Computed values

* NbPdTiZn (space group P4mm, tetragonal), neutral Zn(Nb), 32-atom cell: HISS density of states within about 0.4 eV of the Fermi energy 0.443 states/eV per atom
* CrF6K2Na (space group Fm-3m, cubic), (110)-oriented surface, 5.8 Å film: DFT-PBEsol surface formation energy 0.45 J/m^2
* Ti2W (space group P2_1/m, monoclinic): DFT-HSE06 (remark: doubtful: it includes the strain energy of another functional's geometry) ΔE_f 0.07 eV per atom
* CrF4Sr (space group I4/mcm, tetragonal), neutral Sr(i), 24-atom cell: DFT-PBEsol (remark: doubtful: two programs disagree under PBEsol) maximum local spin moment 4.112 μB
* Nb3S4 (space group P63/m), Pt substituting for Nb, 1 in 12: DFT-HSE06 density of states within about 0.4 eV of the Fermi energy 0.264 states/eV per atom
* Al5BaZn2 (space group Immm, orthorhombic), (100)-oriented surface, 4.2 Å film: DFT-r2SCAN vacuum work function 3.91 eV
* HfRhSn (space group P-62c, hexagonal), neutral O(i), 36-atom cell: DFT-r2SCAN greatest distance moved by any host atom 0.644 Å
* Cu2IrMg3 (space group P-3m1, trigonal): DFT-HSE06 (remark: doubtful: it includes the strain energy of another functional's geometry) ΔE_f -0.23 eV per atom
* Ta2GaC MAX phase (space group P63/mmc), Al substituting for Ta, 1 in 16: DFT-r2SCAN (remark: doubtful: it includes the strain energy of another functional's geometry) substitution energy E_sub 1.64 eV
* F6InVZn (space group P312, trigonal), (11-20)-oriented surface, 5.3 Å film: DFT-PBEsol electron affinity 3.36 eV
* AuClCsRb (space group R3m, rhombohedral), (11-20)-oriented surface, 12.0 Å film: DFT-HSE06 theoretical smallest direct gap 3.134 eV
* MgZrPtPd (space group F-43m), Cu substituting for Mg, 1 in 8: DFT-r2SCAN density of states within about 0.4 eV of the Fermi energy 0.564 states/eV per atom